Crystal  Symmetry  System  Method  Result
hexagonal IrFe$_{3}$  No. 194  -  TM  density of states within about 0.4 eV of the Fermi level 1.315 states/eV per atom
BaPtGaGe2  I4mm  -  MACE-MPA-0 (machine-learned potential)  bulk modulus 68 GPa
orthorhombic AuLaO$_{3}$  No. 40  -  DFT-PBEsol  theoretical band gap 1.85 eV
MoAsP  Pmc21  1 + 1 superlattice  DFT-HSE06  theoretical band gap 0.00 eV
Ta2VMn  P4/mmm  -  DFT-PBEsol  theoretical band gap 0.00 eV
tetragonal CoRhMo$_{2}$  No. 123  -  r²SCAN+rVV10  density of states within about 0.4 eV of the Fermi level 0.706 states/eV per atom
orthorhombic CdSiAsP  No. 24  (1+1) SL  DFT-r2SCAN  formation energy -0.24 eV per atom
tetragonal AuZnNi$_{8}$Sc$_{2}$  No. 115  (2+2) SL  SevenNet-0 (machine-learned potential)  volume 13.1 Å³ per atom